We ran LDA on InSnSb (P6<sub>3</sub>mc, hexagonal) (under uniaxial strain of -2.4% in the [0001] direction) (remark: doubtful) and found that its density of states within about 0.2 eV of the Fermi level is 0.393 states/eV per atom.
We ran MS-B86bl on RhAuCu<sub>4</sub> (F-43m, cubic) and found that its density of states within about 0.2 eV of the Fermi level is 0.414 states/eV per atom.